Calculations on the gas-phase reaction SiF3(hfac) → SiF3 + hfac (hfac: hexafluoroacetylacetonato) with PBE0-D3(BJ) yield a min. d(Si-O) to the dissociating ligand, reactant structure of 1.699 angstrom, a maximum Si-O distance to the leaving ligand in the reactant of 2.020 angstrom, a Wiberg-Mayer bond order to the leaving group (total) of 0.94, a Bader charge of the leaving ligand in the reactant of -0.81 e and a vertical bond dissociation energy, electronic energy only of 518 kJ mol⁻¹.

With PBE0-D3(BJ), we obtain for the gas-phase reaction SiF3(O2CH) → SiF3 + O2CH a min. d(Si-O) to the dissociating ligand, reactant structure of 1.642 angstrom, a maximum Si-O distance to the leaving ligand in the reactant of 2.913 angstrom, a Wiberg-Mayer bond order to the leaving group (total) of 0.75, a relaxed force constant of the bond that breaks of 433 N/m, a Bader charge of the leaving ligand in the reactant of -0.81 e and a vertical bond dissociation energy, electronic energy only of 528 kJ mol⁻¹.

With PBE0-D3(BJ), we obtain for the gas-phase reaction SiCl3(OAc) → SiCl3 + OAc a min. d(Si-O) to the dissociating ligand, reactant structure of 1.649 angstrom, a maximum Si-O distance to the leaving ligand in the reactant of 2.922 angstrom, a Wiberg-Mayer bond order to the leaving group (total) of 0.73, a relaxed force constant of the bond that breaks of 406 N/m, a Bader charge of the leaving ligand in the reactant of -0.82 e and a vertical bond dissociation energy, electronic energy only of 484 kJ mol⁻¹.